Simulation summary

crystal & symmetry & case & functional & result \\
\hline
Mn$_2$Sr$_2$OSe$_2$F$_2$ & #139 & P = 12 GPa & PBEsol+DMFT & largest lasting moment of a d shell in the paramagnet 4.756 μB; largest instantaneous moment of a d shell 4.780 μB \\
Pt$_3$RuSr$_8$ & #221 & - & PBEsol+DMFT & largest lasting moment of a d shell in the paramagnet 0.395 μB; largest instantaneous moment of a d shell 1.263 μB; mass enhancement of the quasiparticles 1.209 \\
Ni$_2$Ag$_4$Ti$_2$B & #139 & - & PBEsol+DMFT & largest lasting moment of a d shell in the paramagnet 1.065 μB; largest instantaneous moment of a d shell 1.897 μB; mass enhancement of the quasiparticles 1.776 \\
NbZr$_2$N & #194 & - & PBEsol+DMFT & largest lasting moment of a d shell in the paramagnet 0.176 μB; largest instantaneous moment of a d shell 1.798 μB; mass enhancement of the quasiparticles 1.071 \\
Zn$_3$RuPt$_2$Zr$_3$ & #189 & - & PBEsol+DMFT & largest lasting moment of a d shell in the paramagnet 0.052 μB; largest instantaneous moment of a d shell 1.413 μB; mass enhancement of the quasiparticles 1.018 \\
B2 cobalt monosilicide & - & (001) in-plane biaxial strain of -2.25%, no out-of-plane cell relaxation & PBEsol+DMFT & largest lasting moment of a d shell in the paramagnet 0.237 μB; largest instantaneous moment of a d shell 1.298 μB; mass enhancement of the quasiparticles 1.420 \\
NiAgFe & #107 & lattice parameters set to FeRhNi values & PBEsol+DMFT & largest lasting moment of a d shell in the paramagnet 2.214 μB; largest instantaneous moment of a d shell 2.548 μB \\
InMn & #191 & -1% axial strain in the [11$\bar{2}$0] direction & PBEsol+DMFT & largest lasting moment of a d shell in the paramagnet 3.420 μB; largest instantaneous moment of a d shell 3.589 μB \\
Sn$_2$V$_2$Y & #139 & - & PBEsol+DMFT & largest lasting moment of a d shell in the paramagnet 0.384 μB; largest instantaneous moment of a d shell 2.028 μB; mass enhancement of the quasiparticles 1.409 \\
AgPd & #227 & - & PBEsol+DMFT & largest lasting moment of a d shell in the paramagnet 0.034 μB; largest instantaneous moment of a d shell 0.614 μB; mass enhancement of the quasiparticles 1.055 \\
Ti$_4$N & #221 & lattice parameters set to Zr$_4$N values & PBEsol+DMFT & largest lasting moment of a d shell in the paramagnet 0.710 μB; largest instantaneous moment of a d shell 1.816 μB; mass enhancement of the quasiparticles 1.499 \\
TiMoSi2C4 & P3m1 & at 4 GPa & PBEsol+DMFT & largest lasting moment of a d shell in the paramagnet 0.181 μB; largest instantaneous moment of a d shell 1.759 μB; mass enhancement of the quasiparticles 1.152 \\